{"compound": "monoclinic NaLi3C2O6", "space_group": "C2/m", "method": "DFT (PBE)", "mean bond length at the Na site for 6-fold coordination [Å]": 2.359, "mean bond length at the Li site for 6-fold coordination [Å]": 2.283}
{"compound": "monoclinic NaLi2N3C3O3", "space_group": "Cm", "method": "DFT (PBE)", "mean bond length at the Na site for 6-fold coordination [Å]": 2.465, "mean bond length at the Li site for 6-fold coordination [Å]": 2.307}
{"compound": "monoclinic KNa2N9", "space_group": "C2/m", "method": "DFT (PBEsol)", "mean bond length at the Na site for 6-fold coordination [Å]": 2.517, "mean bond length at the K site for 6-fold coordination [Å]": 2.803}